* TiMo5 in P2/m, (100) surface, 5.5 Å film: EAM (force field) surface energy 2.58 J/m²
* RhF3 in R-3c, (11-20) surface, 9.8 Å film: BLYP (remark: doubtful: it includes the strain energy of another functional's geometry) surface energy 1.07 J/m²
* gamma-TiAl in P4/mmm, (101) surface, 11.5 Å film: DFT-r2SCAN surface energy 1.87 J/m²
* CoAg(11-20) slab in P-6m2, 5.4 Å film: DFT-PBE surface energy 1.03 J/m²
* purple plague (Al2Au), (111)-oriented surface, 17.3 Å film: MACE-MPA-0 (machine-learned potential) surface energy 0.90 J/m²
* NbAsP(100) slab in C2/m, 4.0 Å film: PET-OMat-S+D3(BJ) (machine-learned potential) surface energy 1.71 J/m²
* TiMg in Pm-3m, (110) surface, 9.4 Å film: DFT-r2SCAN surface energy 1.24 J/m²
* C49 titanium disilicide(001) slab, 7.1 Å film: DFT-r2SCAN (remark: doubtful: it includes the strain energy of another functional's geometry) surface energy 1.69 J/m²
* In3Al2AsSb4 in R3m, (11-20) surface, 8.9 Å film: PET-OMat-S (machine-learned potential) surface energy 0.35 J/m²
* Co2AsI in P-6m2, (11-20) surface, 9.0 Å film: DFT-r2SCAN (remark: doubtful: it includes the strain energy of another functional's geometry) surface energy 0.45 J/m²
* CuPt-ordered Ga2PAs(11-20) slab, 8.0 Å film: DFT-PBE surface energy 0.64 J/m²
* TiAl2 in Cmmm, (010) surface, 12.1 Å film: DFT-PBE surface energy 1.56 J/m²
* AlBN2 in P3m1, (11-20) surface, 8.6 Å film: DFT (LDA) (remark: doubtful: it includes the strain energy of another functional's geometry) surface energy 1.19 J/m²
* chalcopyrite copper indium diselenide(110) slab in I-42d, 6.2 Å film: PET-OMat-S+D3(BJ) (machine-learned potential) surface energy 0.54 J/m²
* orthorhombic nickel germanide(100) slab in Pnma, 10.8 Å film: DFT-PBE surface energy 1.70 J/m²
* LaB6 (lanthanum hexaboride) in Pm-3m, (110)-oriented surface, 11.7 Å film: r²SCAN+D3(BJ) (remark: doubtful: it includes the strain energy of another functional's geometry) surface energy 3.16 J/m²
* clinocervantite (antimony tetroxide), (001)-oriented surface, 3.9 Å film: DFT (LDA) (remark: doubtful: it includes the strain energy of another functional's geometry) surface energy 1.16 J/m²
* Co2AlSi2 in P-3m1, (0001) surface, 13.9 Å film: DFT-PBE surface energy 1.59 J/m²
* Ca3In2As4(001) slab in Pnnm, 8.7 Å film: DFT-PBE (remark: doubtful: it includes the strain energy of another functional's geometry) surface energy 0.74 J/m²
* Si3C2Ge in I-4m2, (100) surface, 6.6 Å film: PET-OMat-S (machine-learned potential) surface energy 1.25 J/m²
* cubic boron phosphide(110) slab, 20.8 Å film: r²SCAN+D3(BJ) (remark: doubtful: it includes the strain energy of another functional's geometry) surface energy 2.38 J/m²
* NbCo2Al(110) slab in P4/mmm, 7.8 Å film: PET-OMat-S (machine-learned potential) surface energy 2.24 J/m²
* ScAlN2(11-20) slab in P3m1, 6.7 Å film: PET-OMat-S (machine-learned potential) surface energy 1.40 J/m²
* HgZnSe2(10-10) slab in P6_3mc, 10.8 Å film: PBE+D4 (remark: doubtful: it includes the strain energy of another functional's geometry) surface energy 0.37 J/m²